Formula & System & Functional & Remark & Al 2p3/2 core ionization energy (relative to the vacuum level of the surface with no adsorbate, calibrated using one experimental peak) [eV] \\
\hline
clean α-Al$_{2}$O$_{3}$(0001) & surface Al atom (bonded to H and 3 O; 0.6 Å above the adsorbate-free surface's top heavy atom) beside reacted SiH3(NEt2) (split into C4H12NSi (on Al and O) and H (on Al)), θ = 0.73 nm⁻² & HSE06 ΔSCF on r2SCAN+rVV10 geometries & its lab check passed, but had no case like this; its calibration, in a metal, may not carry over; other products may be lower & 78.11 \\